DFT (r2SCAN) predicts that orthorhombic HfVMo (space group Imma) has a shear modulus G of 53 GPa and a Young's modulus E of 144 GPa.
DFT (r2SCAN) gives orthorhombic Pd₆Au₅Ge (100) (space group Immm) a surface energy σ of 1.2 J m-2.
DFT (r2SCAN) predicts that the (110) surface of Cd2Ge2Sb3N (space group C2) has a surface energy σ of 0.4 J m-2.
DFT (r2SCAN) gives tetragonal MnFe₃Al₄ (space group P4/mmm) an average volume per atom of 13 Å3/atom.
DFT (r2SCAN) gives hexagonal Zr₅ZnPb₃ (space group P6₃/mcm) a bulk modulus B_0 of 108 GPa.
r²SCAN+rVV10 predicts that monoclinic AsSCl (space group P2₁/c) has a computed VBM–CBM gap of 2.3 eV.
r²SCAN+U predicts that CuNb2O6 (space group Pbcn) has a largest local moment of 0.74 μ_B, a J_s of 0.00 T and an E(lowest non-FM order) − E(FM) of -3 meV per magnetic atom.
DFT (r2SCAN) predicts that tetragonal HfNi₄P₂ (space group P4₂/mnm) has a magnetic moment per atom of 0.0 μB per atom.
DFT (r2SCAN) predicts that cubic Ti₂Ni (110) (space group Fd-3m) has a surface energy σ of 2.2 J m-2.
DFT (r2SCAN) gives YCuPb (space group P63mc) a formation energy from the elements of -0.5 eV/atom.
the RPA on formation and cohesion (on r²SCAN's orbitals) predicts that cubic Fe₂CoAl (space group F-43m) has an E_coh (RPA) of 4.18 eV/atom.
derived from r²SCAN and from the RPA on formation and cohesion (on r²SCAN's orbitals) predicts that chalcopyrite silver aluminium telluride has a random-phase approximation energy of formation relative to the DFT value of -0.042 eV/atom.
hybrid DFT (HSE06) gives cubic SrCu₃Mn₄O₁₂ (space group Im-3) a computed VBM–CBM gap of 1.4 eV.
DFT (PBEsol) gives orthorhombic NbCoAl (space group Cmcm) a formation energy from the elements of -0.4 eV/atom.
AFQMC on cohesion (with the RPA's size correction) predicts that GeSi2O6 (space group C2/c) has a cohesive energy from auxiliary-field quantum Monte Carlo of 5.942 eV/atom and a correlation fraction of the cohesive energy (E_coh^corr/E_coh) of 32 %.
DFT (r2SCAN) predicts that hexagonal MgPt₃Ga₂ (space group P6₃/mmc) has a formation energy from the elements of -0.8 eV/atom.
DFT (r2SCAN) predicts that orthorhombic V₃Si₂O₈ (space group Cmce) has an average volume per atom of 10 Å3/atom.
hybrid DFT (HSE06) gives orthorhombic BaCd₂O₃ (space group Cmcm) a computed direct gap E_g^dir of 2.09 eV, a density ρ of 6.66 g/cm^3 and an E_compound − E_competing phases of 108 meV per atom.
r²SCAN+rVV10 predicts that rhombohedral ordered Hg₀.₅Cd₀.₅Se₀.₅S₀.₅ (01-18) (space group R3m) has a surface energy σ of 0.4 J m-2.
DFT (r2SCAN) gives tetragonal dichromium boride (101) (space group I4/mcm) (NM calculation) a vacuum work function of 4.2 eV. Experiment gives Cr2B (phase not stated) a work function of 2.58 eV (298 K).
DFT (r2SCAN) gives YMgCo2Ni2 (space group Imm2) a magnetic moment per atom of 0.6 μB per atom.
DFT (r2SCAN) predicts that tetragonal Fe₂Ni₅Al (space group I4/mmm) has a formation energy from the elements of -0.2 eV/atom.
PBEsol+DMFT at 600 K predicts that orthorhombic chromium orthovanadate (space group Cmcm) has a magnetic-ion share of the DMFT DOS at the gap edge where that share is smaller (0 if gapless or if a wide band sets the gap) of 26 %.
DFT (r2SCAN) gives trigonal NbVGaC (space group P-3m1) an average volume per atom of 13 Å3/atom.
r²SCAN+DMFT at 600 K with a fixed double counting, paramagnetic predicts that NdCoZn4 (space group P-6m2) (remark: 4f levels left out; 4f moments left out) has a DMFT bandgap E_g in the PM phase of 0.0 eV, an effective mass enhancement from dynamical mean-field theory of 1.30, a γ_DMFT per f.u. of 12.4 mJ/(mol K²), a largest unscreened (instantaneous) local moment along one axis within DMFT of 1.38 μ_B and a largest long-lived local moment along one axis in paramagnetic DMFT of 0.34 μ_B.
LAK predicts that orthorhombic Rb₂SiP₂ (space group Ibam) has a density ρ of 2.92 g/cm^3 and an E_compound − E_competing phases of -114 meV per atom.
DFT (r2SCAN) predicts that rhombohedral ordered Hf₁.₅Zr₀.₅C (10-11) (space group R-3m) has a surface energy σ of 2.5 J m-2.
DFT (r2SCAN) gives omega-phase zirconium (11-21) a vacuum work function of 3.4 eV. In the lab, Zr (P63/mmc) shows a work function of 3.9 eV (thermionic emission).
hybrid DFT (HSE06) predicts that trigonal Ca₂H₃Cl (space group P-3m1) has a computed direct gap E_g^dir of 2.71 eV.
r²SCAN+rVV10 gives wurtzite mercuric selenide (10-10) (space group P6₃mc) a surface energy σ of 0.3 J m-2.
DFT (r2SCAN) predicts that monoclinic CsTa(PO₄)₂ (space group C2/m) has a formation energy from the elements of -2.7 eV/atom.
DFT (r2SCAN) predicts that tetragonal ScMgCo₄B₄ (001) (space group P4/mmm) (NM calculation) has a surface energy σ of 1.6 J m-2.